substitutional niobium on an palladium site in a-Pd80Si20, arithmetic mean over sites / PBEsol on r2SCAN geometries (remark: not checked against measurements; a learned potential made the glass; other atoms move most in some hops; some hops end in hardly any well; sites were chosen for an easy hop of the host's atom) / E_m (hop into adjacent Pd vacancy): 0.40 eV
substitutional zirconium on an palladium site in a-Pd80Si20, arithmetic mean over sites / r2SCAN meta-GGA (remark: not checked against measurements; a learned potential made the glass; some hops end in hardly any well; sites were chosen for an easy hop of the host's atom) / E_m (hop into adjacent Pd vacancy): 0.38 eV